Q: What does DFT-r2SCAN give for the (221) surface plane of TiPdPt2 (P4/mmm)?
A: The E_surf is 2.13 J/m².

Q: What does r2SCAN, from the elastic constants give for Ca23PbW7PoO48 (P-1)?
A: The polycrystalline longitudinal sound velocity is 6.35 km s⁻¹, the polycrystalline shear wave velocity vs is 3.51 km s⁻¹ and the ΘD (elastic) is 493 K.

Q: What does DFT-r2SCAN give for Cu2GaAlSe4 (I-4)?
A: The electronic part of the relative permittivity at the r²SCAN level is 8.09.
Experimentally, CuAl0.5Ga0.5Se2 (alloy, I-42d) has an electronic permittivity of 5.44 (single crystal, along c, from reflectivity at 3000-4000 cm-1, infrared reflectivity).

Task: estimate the DFT-r2SCAN result for Zr6C5O (C2/m).
Answer: rigidity modulus 173 GPa and Young's modulus (Y) 414 GPa

Q: What does DFT-r2SCAN give for BiMg2VO6 (Cmcm)?
A: The D_calc is 5.07 g cm⁻³, the energy above the convex hull of competing phases is 6 meV atom⁻¹ and the crystal binding energy relative to isolated atoms is 5.22 eV/atom.
Experiment gives BiMg2VO6 (Cmcm) a density of 5.093 g/cm³ (single crystal, calculated from X-ray cell, single-crystal X-ray diffraction).

Task: estimate the r2SCAN+rVV10 result for Li6ZnGeSi2Te2Se8 (P21).
Answer: D_calc 3.86 g cm⁻³, energy above the convex hull of competing phases 26 meV atom⁻¹ and crystal binding energy relative to isolated atoms 3.47 eV/atom

Q: What does DFT-HSE06 give for BaSrAl2Ge2N6 (Pmc21)?
A: The formation energy from the elements is -0.85 eV/atom.

Task: estimate the DFT-r2SCAN result for the (11-1) surface plane of MgIrO4 (P21/c).
Answer: E_vac − EF 6.76 eV

Q: What does r2SCANh give for Mg2Nb2O7 (C2/m)?
A: The theoretical energy gap is 4.82 eV.

Task: estimate the DFT-r2SCAN result for V5O12 (Pmmn).
Answer: D_calc 3.50 g cm⁻³, energy above the convex hull of competing phases 45 meV atom⁻¹, crystal binding energy relative to isolated atoms 5.84 eV/atom and DOS at EF 0.20 per eV per atom

Task: estimate the r2SCAN+rVV10 result for RbIn9As8Te2 (P42/mmc).
Answer: net magnetization 0.00 μB per atom

Q: What does r2SCAN+rVV10 give for the (100) surface of LuGeSe3 (P21/c)?
A: The E_vac − E_VBM is 6.08 eV.

Task: estimate the DFT-r2SCAN result for the (110) surface plane of NiIrP6 (Pn-3).
Answer: E_surf 1.27 J/m²

Task: estimate the DFT-r2SCAN result for Sc12Hf11WN24 (P-3m1).
Answer: atomic volume 11.4 Å3/atom

Task: estimate the DFT-r2SCAN result for Cs3Pd6Se8 (Amm2).
Answer: formation energy from the elements -0.73 eV/atom

Task: estimate the RPBE result for the (001) surface plane of Cs2Ag2PdTe3 (P21/m).
Answer: RPBE E_ads(O2, molecular) -0.37 eV

Q: What does r2SCAN+rVV10 give for Ac2Th2O7 (Fd-3m)?
A: The rigidity modulus is 64 GPa and the Young's modulus (Y) is 166 GPa.

Q: What does DFT-r2SCAN give for MgSO4 (I41/a)?
A: The net magnetization is 0.00 μB per atom.

Task: estimate the DFT-r2SCAN result for AgCuHgSnS4 (I-4).
Answer: D_calc 5.61 g cm⁻³, energy above the convex hull of competing phases 2 meV atom⁻¹ and crystal binding energy relative to isolated atoms 3.14 eV/atom

Q: What does DFT-r2SCAN give for TiNiB2 (Cmcm)?
A: The D_calc is 5.86 g cm⁻³, the energy above the convex hull of competing phases is 102 meV atom⁻¹, the crystal binding energy relative to isolated atoms is 6.19 eV/atom and the DOS at EF is 0.29 per eV per atom.

Q: What does DFT-r2SCAN give for LuMn23Co24 (I4/mmm)?
A: The net magnetization is 1.96 μB per atom.

Task: estimate the DFT-r2SCAN result for CaFe4Si2 (P42/mnm) (without spin polarization).
Answer: D_calc 5.85 g cm⁻³, crystal binding energy relative to isolated atoms 4.18 eV/atom and DOS at EF 1.571 per eV per atom

Task: estimate the r2SCAN+rVV10 result for Al2TeSe2 (Cc).
Answer: net magnetization 0.00 μB per atom

Task: estimate the DFT-r2SCAN result for an interstitial hydrogen atom in BaSrInTaO6 (I-4).
Answer: binding energy of a single interstitial H atom -2.81 eV, V(host + one H atom) − V(host) 6.4 Å^3 and M_tot(host cell + one H atom) − M_tot(host cell) 1 μ_B